MoTa₂NbC₄ [P4/mmm] by DFT (PBEsol) -> N(E) within ~0.2 eV of EF 0.377 states/eV per atom, Voigt–Reuss–Hill shear modulus 211.3 GPa, VRH Young's modulus 525.3 GPa, stiffness matrix element C11 609.3 GPa, stiffness matrix element C12 265.1 GPa, stiffness matrix element C13 144.3 GPa
Hf2Ti2SSe7 [P3m1] by r2SCAN+D3(BJ) -> V/N 23.2 Å^3/atom
In₄GaP₄Bi [Imm2] by r2SCAN+SOC -> formation energy -0.26 eV atom⁻¹
CsRb₃Ni₂O₄ [Amm2] by r2SCAN50 -> largest on-site spin moment 1.686 μ_B, mixing enthalpy with respect to I4/mmm Cs₂NiO₂ and I4/mmm Rb₂NiO₂ 8.618 meV per atom